First-principles data

| compound | space group | case | functional | surface energy per unit area [J m⁻²] |
|---|---|---|---|---|
| palmierite-type Ba3Nb2O8 | R-3m | (11-23) surface | r2SCAN+rVV10 | 0.78 |